Simulation summary

- monoclinic Cd<sub>3</sub>Mn<sub>2</sub>Te<sub>5</sub> (space group Cm, #8): PBE0 theoretical widest gap near the Fermi level 2.075 eV, theoretical gap between filled and empty levels 2.075 eV, largest spin moment on one atom 4.533 μB